Simulation summary

formula & symmetry & system & functional & remark & result \\
\hline
C12H12S4 & P21/c & - & rVV10 & doubtful: two programs disagree under rVV10 & electron band mass 3.49 mₑ \\
CdAlAsTe & R3m & - & DFT (PBEsol) & - & Debye temperature Θ$_D$ from the average sound velocity 235.5 K \\
SiNi$_3$Ge$_2$ & P3m1 & - & DFT (PBEsol) & - & calculated band gap 0.00 eV \\
C$_{18}$H$_{19}$F$_2$FeN$_6$O$_3$S$_2$ & Cc & - & optPBE-vdW & doubtful & enthalpy of formation -0.27 eV/atom \\
CaNa2I4 & C2/m & - & DFT (r2SCAN) & - & volume per atom 38.2 Å³ per atom \\
Sc$_4$Ag$_2$PdAl & R-3m & - & DFT (PBEsol) & - & bulk modulus B 96 GPa \\
C8H6S2 & P21/c & - & SOGGA11 & doubtful: it includes the strain energy of another functional's geometry & enthalpy of formation 0.10 eV/atom \\
AlBN$_2$ & P3m1 & - & DFT-LDA & - & volume per atom 8.0 Å³ per atom \\
C$_2$H$_6$Mg & P2$_1$/c & - & r2SCAN+D3(BJ) & doubtful & directional harmonic mean hole mass ⟨1/m$_h$*⟩⁻¹ 2.179 mₑ \\
SnNi$_4$S$_4$ & I-42m & - & DFT (r2SCAN) & - & enthalpy of formation -0.14 eV/atom \\
BeFe$_2$Si & Fm-3m & - & PET-OMat-S (machine-learned potential) & - & volume per atom 9.8 Å³ per atom \\
Ge$_2$BiSc$_3$Te$_8$ & Pm & +1.5% [010] uniaxial strain, lateral dimensions fixed & r2SCAN+rVV10 & - & mean nearest-neighbour distance 2.881 Å; min. Te–1NN distance 2.796 Å; largest Te–ligand distance in the first coordination shell 3.371 Å \\
C$_{18}$H$_{10}$Se$_4$ & P-1 & - & r2SCAN+D3(BJ) & - & volumetric mass density 2.304 g/cc; mean nearest-neighbour distance 1.257 Å; lattice parameter a 6.960 Å; b-axis lattice constant 7.440 Å; c-axis length 7.947 Å; avg. 1NN shell distance (Se site) 1.857 Å \\
Ag$_5$HCl$_4$ & I4/mmm & constrained to the Na$_5$HCl$_4$ lattice & DFT (PBEsol) & - & calculated band gap 0.26 eV \\
NiCuO$_6$ & R-3 & constrained to the NiCuF$_6$ lattice & DFT (r2SCAN) & - & mean nearest-neighbour distance 1.880 Å; average O-site bond length (2 nearest neighbors) 1.910 Å \\
α-TeVO4 & P21/c & +1% biaxial strain in the (100) plane & DFT (PBEsol) & - & total magnetic moment per atom 0.17 μ_B/atom \\